X1-La₂O₅Si; r2SCAN; theoretical band gap: 5.1 eV; vs experiment: optical gap = 4.94 eV (undoped, indirect Tauc plot, diffuse reflectance)
PbBi2Te4 on In2Se3-tet; r²SCAN+rVV10; binding energy: 12.6 meV/Å²; spacing: 3.58 Å; interface dipole: -0.00539 eV